First-principles data

cassiterite (O₂Sn), calcium dopant on a tin site (Ca(Sn)), charge -1, spin 1/2, about Cs symmetry, nucleus: Sn with 6 O at 1.99 to 2.08 Å, 4.77 Å from the atom with the most spin by HSE06 (remark: the isotropic part lacks core polarization) → principal ¹¹⁹Sn hyperfine value (smallest in size) 12.4 MHz, principal ¹¹⁹Sn hyperfine value (middle in size) 12.5 MHz, principal ¹¹⁹Sn hyperfine value (largest in size) 13.2 MHz